Crystal  System  Functional  Remark  rms deviation of per-atom initial-state Ga 1s shifts from their mean [eV]  Minimum initial-state ΔBE(Ga 1s) referenced to the average BE [eV]  Largest upward shift of the Ga 1s core-level binding energy from its site-averaged value (initial-state model) [eV]
a-GaZnO (Ga:Zn = 5:1)  60 Ga atoms, no defects, quench #4  r2SCAN meta-GGA  not checked against measurements; a learned potential made the glass  0.23  -0.57  0.66
amorphous In-Ga-Zn oxide (In:Ga:Zn = 2:1:2)  14 Ga atoms, defect-free, quenched sample 6  r2SCAN meta-GGA  not checked against measurements; a learned potential made the glass  0.27  -0.62  0.40